DFT results

Crystal; Symmetry; Method; Remark; ΔHf [eV atom⁻¹]; measured
Mn1 Se2 Zn1; No. 115; r²SCAN+rVV10; not the ground state; -0.7; -
NbBSe; R-3m; rev-vdW-DF2; doubtful: it includes the strain energy of another functional's geometry; -0.8; -
eta-AuSn₄; No. 68; hybrid DFT (HSE06); -; 0.0; AuSn4 (η, Aea2): formation enthalpy -38.7 kJ/mol (273 K)
Mg3Ta2O8; R-3m; DFT (PBEsol); -; -2.8; -
N2 O1 Ti1 Zr1; No. 12; r²SCAN+D3(BJ); -; -2.3; -
Ca3 Ga1 Zn2; No. 123; MS-B86bl; -; -0.3; -
Cd2 Sn1 Te5 Zn2; No. 160; PET-OMat-S (machine-learned potential); -; -0.4; -
ordered TaAs₀.₇₅P₁.₂₅; No. 1; LAK; doubtful: it includes the strain energy of another functional's geometry; -0.5; -
B1 Cu1 Pt2; No. 74; MS-PBEl; doubtful: it includes the strain energy of another functional's geometry; -0.1; -
Cs1 I3 Na2; No. 164; DFT-LDA; -; -1.9; -
YPd3Al2; P6/mmm; PET-OMat-S (machine-learned potential); -; -0.9; -
Cr1 Cu5; No. 65; DFT (PBEsol); not the ground state; 0.2; -
C5 Hf1 Si2 W2; No. 156; DFT (r2SCAN); -; 0.2; -
sodium aurate; No. 63; RPA@r²SCAN; -; -0.8; -
Sn2Zn2SeTe3; R3m; hybrid DFT (HSE06); doubtful: it includes the strain energy of another functional's geometry; -0.3; -
ordered SnS₀.₅Te₁.₅; No. 164; DFT (r2SCAN); doubtful: it includes the strain energy of another functional's geometry; 0.0; -